## La2Zn3Cd (P-6m2)
LDA+SOC results
remark: doubtful: it includes the strain energy of another functional's geometry
E_mix (ref. LaCd2 and LaZn2, both P6/mmm): 24.01 meV per atom

## LaZnCd (P63/mmc)
DFT-PBEsol results
remark: doubtful: the cell and its end members may not have kept one structure
E_mix (ref. LaCd2 and LaZn2, both P6/mmm): 24.46 meV per atom